Crystal, Symmetry, Case, Theory, Remark, Result
amorphous MgAl2O4 with one added Ni atom, -, "q = 0, average of the lowest-energy sites of the cells", PBEsol on r2SCAN geometries, not checked against measurements; a learned potential made the glass, E_sol (ref. bulk Ni) 2.21 eV; formation energy with μ_Ni set to the energy of an isolated Ni atom -3.25 eV
amorphous InGaZnO4 network, -, "one Ar atom, most stable location in one simulation box, center-to-nearest-atom distance in undisturbed glass: 1.24 Å, shortest contact: Ar···O 2.67 Å", r2SCAN+rVV10, not checked against measurements; a learned potential made the glass; bonds of the glass change, "ΔE_sol (free gas → dissolved state, negative if exothermic) 1.28 eV; ZPE correction to E_sol 0.04 eV"
NbN, P-6m2, "Sb on N's site, rich limits set by the pure elements or spontaneous vacancies, ignoring other compounds", PBEsol on r2SCAN geometries, not checked against measurements, "solution energy of Sb under Nb-rich conditions, relative to bulk Sb 7.43 eV; solution energy of Sb under N-rich conditions, relative to bulk Sb 10.09 eV"
amorphous La2O3 with one added Bi atom, -, "q = 0, average of the lowest-energy sites of the cells", PBEsol on r2SCAN geometries, not checked against measurements; a learned potential made the glass; the glass settled further in some cells; this method may prefer other sites, E_sol (ref. bulk Bi) 0.43 eV; formation energy with μ_Bi set to the energy of an isolated Bi atom -2.47 eV